Within DFT-HSE06, a neutral Ga vacancy (3-fold site) in La2Cu3Ga6 [P31m] (33-atom cell) is found to have an electronic DOS in a window of about ±0.4 eV centered on the Fermi energy of 0.431 states/eV per atom.
Within HSE12, orthorhombic La-Ag-Cu compound La2AgCu(010) surface [Pmn21, no. 31] (15.0 Å thick film) (remark: doubtful: it includes the strain energy of another functional's geometry) is found to have a γ_surf of 0.9 J m-2.
Within r²SCAN+D3(BJ)-ATM, a ruthenium dopant on a zirconium site in orthorhombic CaZrO3 (1 in every 8 substituted) is found to have a theoretical electronic gap between occupied and empty levels of 0.649 eV.
Within DFT-r2SCAN, a neutral missing iron atom (site 1 of 4) in trigonal Ti-Fe-Al compound Ti3Fe8Al [P3m1, no. 156] (cell size N_atoms = 36) (remark: doubtful) is found to have an average outward breathing displacement of the defect's nearest neighbours of -0.106 Å and a largest displacement of a host atom of 0.118 Å.
Within SevenNet-0 (machine-learned potential), orthorhombic Ca-Mg-Pd compound Ca2MgPd2(100) surface [Immm, no. 71] (10.8 Å thick film) is found to have a γ_surf of 0.7 J m-2.
Within DFT-PBEsol, monoclinic InTeS(010) surface [P21/c, no. 14] (10.4 Å thick film) is found to have an electron affinity of 4.6 eV.
pyrite-type RuSe2(001) surface (9.0 Å thick film) was studied in HSE06@PBE, where its electron affinity equals 4.1 eV.
Within DFT-r2SCAN, a manganese dopant on a silver site in rhombohedral Na2AgSbCl6 [R3, no. 146] (1 in every 4 substituted) is found to have a theoretical largest gap near EF of 1.960 eV and a theoretical electronic gap between occupied and empty levels of 0.000 eV.
A neutral selenium-on-polonium antisite in trigonal Ba3Se2Po [P-3m1, no. 164] (cell size N_atoms = 24) was studied in DD-RSH-CAM, where its theoretical largest gap near EF equals 2.764 eV and its theoretical electronic gap between occupied and empty levels equals 2.764 eV.
Within DFT-r2SCAN, a manganese dopant on a platinum site (site 3 of 3) in tetragonal Fe-Pt-Ni compound Fe4Pt5Ni [P4/mmm, no. 123] (20% Mn doping) is found to have a cell parameter a of 2.727 Å, a unit cell dimension c of 18.35 Å, a doped-site bond distance d_avg, averaged over the 12 nearest neighbours of 2.676 Å and a ΔV/V (per-atom volumes) of -0.753 %.
Within DFT (LDA), a neutral copper-on-magnesium antisite (12-fold site) in tetragonal Mg-Sc-Cu compound Mg2ScCu [P4mm, no. 99] (cell size N_atoms = 32) is found to have an electronic DOS in a window of about ±0.4 eV centered on the Fermi energy of 0.655 states/eV per atom.
monoclinic SrCa5SSe3Te2 [Cm, no. 8] was studied in SevenNet-0 (machine-learned potential), where its bulk modulus K equals 43 GPa.
Within DFT-r2SCAN, Ti2TaGe [P4/mmm] is found to have a formation enthalpy of -0.4 eV atom⁻¹.
A neutral cobalt-on-magnesium antisite in rhombohedral magnesium cobalt bismuth oxide MgCo2BiO6 [R3, no. 146] (cell size N_atoms = 40) was studied in r²SCAN+rVV10, where its max. atomic spin moment ms equals 2.750 Bohr magnetons.
Within HSE03, Ta substituting for Cu (site 2 of 2) in Cu3SbSe4 [I-42m] (1 in 12) is found to have an electronic DOS in a window of about ±0.4 eV centered on the Fermi energy of 0.269 states/eV per atom.
Within PET-OMat-S (machine-learned potential), orthorhombic Y-Zr-Co compound Y2ZrCo2 [Immm, no. 71] is found to have a modulus of rigidity (Hill average) of 32.15 GPa, a Hill Young's modulus EH of 85.78 GPa, an isotropic Poisson ratio (VRH) of 0.334, a longitudinal sound speed in the polycrystalline material of 4.539 km s⁻¹, an isotropic aggregate VS of 2.266 km s⁻¹ and a θD from elastic constants of 276.5 K.
Hg substituting for Ga in Ag2GaBSe4 [I-4] (1 in 4) was studied in DFT-HSE06, where its theoretical largest gap near EF equals 1.737 eV and its theoretical electronic gap between occupied and empty levels equals 0.000 eV.
Within DFT-r2SCAN, S substituting for Cl in LiH2OCl [Pmma] (1 in 8) is found to have a theoretical largest gap near EF of 3.865 eV and a theoretical electronic gap between occupied and empty levels of 1.182 eV.
Within DFT-r2SCAN, hexagonal tantalum manganese germanide TaMnGe [P-62m, no. 189] (remark: doubtful) is found to have a formation enthalpy of -0.3 eV atom⁻¹.
A neutral C interstitial in PtCu8 [I4/mmm] (27-atom cell) was studied in DFT-PBEsol, where its electronic DOS in a window of about ±0.4 eV centered on the Fermi energy equals 0.313 states/eV per atom.
The (11-20) surface of In3Ga2As4Sb [R3m] (8.5 Å film) was studied in r²SCAN+rVV10, where its ionization energy equals 5.1 eV.
tetragonal Hf-Ni-Zn-Al compound HfNi2ZnAl4 [I4/mmm, no. 139] was studied in GAM, where its electronic DOS in a window of about ±0.4 eV centered on the Fermi energy equals 0.376 states/eV per atom.
A tellurium dopant on a selenium site (next to 1 Ag, 2 Sc and 1 Zr) in orthorhombic scandium silver zirconium selenide ScAgZrSe4 [Imma, no. 74] (1 in every 32 substituted) was studied in optB86b-vdW (remark: doubtful: it includes the strain energy of another functional's geometry), where its energy of substitution equals 0.8 eV.
monoclinic Cd5Hg7S10Se2 [Pm, no. 6] was studied in DFT-PBEsol, where its formation enthalpy equals -0.3 eV atom⁻¹.